Compound, Case, Functional, Remark, "Core-level C 1s binding-energy shift (relative to C bonded to H and 2 C in gaseous SiPh(OMe)3, a mean over 2 such atoms) [eV]", "Initial-state part of the C 1s shift (relative to C bonded to H and 2 C in gaseous SiPh(OMe)3, a mean over 2 such atoms) [eV]", "Final-state (screening) part of the C 1s shift (relative to C bonded to H and 2 C in gaseous SiPh(OMe)3, a mean over 2 such atoms) [eV]"
"SiO2(101) (α-cristobalite, single SiOH: 4.9 nm⁻²)", "C atom (in C7H9O2Si; bonded to H and 2 C; one of 5 alike) of the adsorbed product of the step O-SiPh(OMe)2* + H2O → O-SiPh(OH)(OMe)* + MeOH (earlier: SiPh(OMe)3 binds at O-H and loses OMe as MeOH), θ = 0.61 nm⁻²", r2SCAN ΔSCF on r2SCAN+rVV10 geometries, not checked against measurements; the product may have lower forms, 0.12, 0.50, -0.38